Sr2YSbO6 (R-3) / HSE06 / calculated band gap: 5.80 eV
NiSi (Pmmn), Al substituting for Si, 6.25% Al / SCAN / density of states within about 0.4 eV of the Fermi level: 0.233 states/eV per atom
CdHg2SeTe2 (Cmc21), (010) surface, 11.7 Å film / PBEsol / electron affinity: 4.51 eV
Ag1 Se1 Te1 Y1 (No. 35), neutral Y interstitial, 32-atom cell, from the pure elements / HSE06 (remark: doubtful: it includes the strain energy of another functional's geometry) / formation energy: 0.14 eV
AgInS2 (AIS) (No. 31), (100) facet, 10.3 Å film / PBEsol+D3(BJ) / ionization energy: 5.55 eV
NbS2 (niobium disulphide), ultrathin sheet / r2SCAN / density of states within about 0.4 eV of the Fermi level: 0.513 states/eV per atom
Ga3 N2 P1 (No. 156), (11-20) facet, 8.5 Å film / HSE06 / electron affinity: 4.01 eV
tetragonal antiperovskite Li2HOCl, ultrathin sheet, 1 layer / r²SCAN+rVV10 (remark: doubtful: it includes the strain energy of another functional's geometry) / formation energy: -1.75 eV per atom
CdGeBr4 (C2/m) / LDA (remark: doubtful) / hole mass (harmonic mean over directions): 1.109 m_e
GaAlAsSb (P3m1), Ge substituting for Sb (next to 4 Ga), 1 in 9 / HSE06 / calculated gap between filled and empty levels: 0.000 eV
Al3 As2 B1 Sb2 (No. 35) / HSE06 / calculated band gap: 0.47 eV
Zr3AlC2 MAX phase (No. 194), Sc dopant on a Zr site (3-fold site), 4.17% Sc / LDA / density of states within about 0.4 eV of the Fermi level: 0.336 states/eV per atom
TiVSn2S8 (P2/m) / r²SCAN+D3(BJ) / volume: 20.8 Å³ per atom
BaIn2Te4 (P4/nbm), neutral Te vacancy, 28-atom cell / r2SCAN / mean outward shift of the defect site's first shell of neighbours: -0.282 Å / largest shift of a host atom: 0.412 Å
Cr1 Pd1 V2 (No. 40) / SevenNet-l3i5 (machine-learned potential) / formation energy: -0.10 eV per atom
Hf4 Nb1 Zn5 (No. 123), neutral missing Zn atom (site 3 of 3), 40-atom cell, from the pure elements / r2SCAN / formation energy: 1.87 eV
Bi1 Cs2 F6 (No. 225) / HSE06 / calculated band gap: 0.00 eV
Ge4 Ir1 Pt3 (No. 6), neutral missing Ge atom (next to 1 Ir and 5 Pt), 32-atom cell, from the pure elements / MACE-MPA-0 (machine-learned potential) / formation energy: 1.63 eV
Ag3 Al4 Ba2 In1 (No. 115) / PBEsol / density of states within about 0.4 eV of the Fermi level: 0.567 states/eV per atom
Cu1 Si1 Zr1 (No. 62), (001) facet, 3.6 Å film / PBEsol / work function: 3.54 eV
Fe1 Sc5 Zn4 (No. 123), (110) facet, 6.8 Å film / HSE12 / magnetic moment: 0.11 μB per atom
Mg2 O3 Zn1 (No. 129), (100) facet, 9.0 Å film / HSE06 / calculated band gap: 2.52 eV
Cs4 H5 K1 (No. 166), (11-20) facet, 6.5 Å film / N12-SX / calculated band gap: 2.45 eV
Nb3Ir (Pm-3n), Li substituting for Ir, 1 in 8 / r²SCAN+SOC / substitution energy: 3.66 eV